DFT-r2SCAN predicts that AlN (wurtzite), Lu content 8.33% of cation sites ((0001)-oriented film at -1% biaxial strain, single Al$_{44}$Lu$_{4}$N$_{48}$ special quasirandom structure) (remark: the same calculation in HSE06 missed its lab check) has a calculated band gap (counting any defect levels) of 4.51 eV. PBE0-D3(BJ) gives gaseous TaCp(CO)4 a dipole moment of 4.55 D, a HOMO energy of -6.04 eV, a calculated HOMO-LUMO gap of 4.44 eV, a zero-point energy of 309.6 kJ/mol and a standard entropy at 298 K of 502 J/(mol K). CCSD(T)//ωB97X-D3(BJ) gives dissociative ionization of gaseous (CH$_{2}$SiH$_{3}$)$_{2}$ into SiH$_{3}$CHCH$_{2}$SiH$_{3}$ + H⁺ + 2 e⁻ by electron impact (parent molecule: 1,4-disilabutane) (remark: not checked against measurements) a thermochemical threshold energy at 0 K of 17.63 eV. DFT-r2SCAN predicts that a free-standing (0001) nanofilm (thickness 2.99 nm) of Ru [P6$_{3}$/mmc] (14 layers of atoms, upper face decorated with ordered nitrogen adatoms at an areal density of 7.9 nm⁻²) (remark: not checked against measurements) has an adsorption energy per N atom (against ½ N2, negative if bound, without zero-point energy) of -0.66 eV. transition-state theory on optB88-vdW//r2SCAN+rVV10 gives the reaction C6H11* + H2 → C6H12 + H* at a full inhibitor layer of 3-hexyne (bound by hexyne + H* → C6H11*; 2.7 per nm²) on amorphous TiO2 with 4.1 OH per nm² (1.46 nm² cell, gas at 10 Pa) (remark: r2SCAN+rVV10 missed its lab check on layers' densities and losses; one patch of a glass that a learned potential made; with estimated vibrations) a log10 of the rate constant of the reaction from the adsorbed state in s⁻¹ (250 °C) of -19.8. r2SCAN+rVV10 with HSE06 band edges gives Be on Ge's site in alpha-GeTe [R3m] (in the growth that favours it most, with chemical potentials relative to the elements of -0.84 eV for Be and 0 eV for Ge) (remark: the defect may not keep this charge in a larger cell; not checked against measurements) a formation energy with Fermi level at valence band top (charge -1) of 1.87 eV. rev-vdW-DF2 gives an adlayer of NH2 on Ni-terminated δ-Ni2Si(100) (axes b < a < c) (1.05 nm² cell) (remark: not checked against measurements; the surface itself rearranges; may be far too high, as forms that rebuild the surface were set aside) a mean formation energy per adsorbate (13.4 per nm², against NH3(g) and H2(g)) of 0.04 eV. ωB97X-D3(BJ) predicts that gaseous NbOBr3 (name: tribromooxoniobium) has a Nb-O distance of 1.667 Å, a Nb-Br distance (center to ligand) of 2.412 Å, a Br-Nb-Br angle of 111 degrees and a Br-Nb-O angle of 108 degrees. a collision-limit estimate on ωB97M(2)//PBE0-D3(BJ) predicts that the gas-phase reaction GeMe2Cl2 → GeMeCl2 + Me (remark: not checked against measurements) has a log10 of an upper bound on the high-pressure rate constant in s⁻¹ (200 °C) of -18.7, a log10 of an upper bound on the high-pressure rate constant in s⁻¹ (300 °C) of -12.2 and a log10 of an upper bound on the high-pressure rate constant in s⁻¹ (400 °C) of -7.6. PBE0-D3(BJ)//ωB97X-D3(BJ) gives the PF$_{3}$⁻ + RuH(PF$_{3}$)$_{2}$ fragmentation channel in DEA to gaseous RuH(PF$_{3}$)$_{3}$ (remark: not checked against measurements) a thermochemical threshold energy at 0 K of 1.96 eV. optB88-vdW//r2SCAN+rVV10 predicts that bis(cyclopentadienyl)dimethylhafnium adsorbed on a full inhibitor layer of (dimethylamino)trimethylsilane (bound by SiMe3(NMe2) → SiC5H14N* + ½ H2; 2.0 per nm²) on bare W(110) (1.48 nm² cell) (remark: not checked against measurements) has a molecular adsorption energy (negative if bound) of -0.82 eV. r2SCAN-D4//PBE0-D3(BJ) gives the gas-phase reaction Cu(hfac)(vtms) → Cu(vtms) + hfac (hfac: hexafluoroacetylacetonato, vtms: vinyltrimethylsilane) (remark: not checked against measurements) a bond dissociation enthalpy at 298 K of 508.2 kJ/mol. HISS predicts that the Cl_O defect in a-In-Ga-O (In/Ga = 3/1) (at an O site with original Ga–O bonds of 1.84 and 1.98 Å and In–O bonds of 2.24 and 2.43 Å) (remark: a learned potential made the glass; not checked against measurements; one site in one model; includes a lasting rearrangement of the glass) has a reaction energy of filling the O vacancy (negative if favourable) (from ½Cl2, charge 0 when empty and +1 when filled, Fermi level at the conduction band minimum) of -2.44 eV and a reaction energy of filling the O vacancy (negative if favourable) (from ½Cl2, charge +2 when empty and +1 when filled, Fermi level at the conduction band minimum) of -2.01 eV. PBEsol + Boltzmann transport with a constant mean free path gives Mo$_{2}$Lu$_{2}$C$_{3}$ [C2/m] (structure optimized with r2SCAN, axes chosen so that a > c > b) (remark: the same calculation in r2SCAN missed its lab check; the mean Hall coefficient's sign depends on the scattering that is assumed; so anisotropic that a polycrystal's value can lie far from the mean) an ordinary weak-field Hall coefficient at 295 K (negative if electron-like) (averaged over directions) of 0.828 ×10⁻¹⁰ m³/C. LAK on r2SCAN geometries predicts that an O atom (bonded to 1 In and 2 Ga; 3.82 Å from the defect) at an O vacancy holding two H (charge 0; as two H on metals; the missing O was bonded to 1 Ga and 2 Zn; nearest metals Zn at 1.7 Å, Ga at 2.2 Å, Zn at 2.6 Å, Zn at 3.3 Å and Ga at 3.7 Å) in amorphous InGaZnO4 of low density (5.53 g/cm³) (remark: such values missed their lab check; a learned potential made the glass; includes a lasting rearrangement of the glass) has a quadrupole coupling C_Q of ¹⁷O of 4.64 MHz. rev-vdW-DF2 predicts that B–F bond scission of BF* to B* + F* over Mo(110) has a B-F distance in the transition state (breaking bond) of 2.02 Å, a magnitude of the transition state's imaginary frequency (rigid slab) of 321 cm-1, a net Bader charge on the adsorbate in the transition state of -1.05 e and a zero-point correction to the forward barrier of -0.03 eV.